Task: estimate the PBEsol result for Ir2Pt2Ni3 (C2/m).
Answer: density of states within about 0.4 eV of the Fermi energy 1.507 states/eV per atom, spin polarization near EF -11.29 % and largest local spin magnetic moment μ_spin 0.495 μ_B

Task: estimate the HSE06 result for the (010) face of monoclinic Sn₂AgNi₃Sb (Cm) (film 10.3 angstroms in thickness).
Answer: density of states within about 0.2 eV of the Fermi energy 0.397 states/eV per atom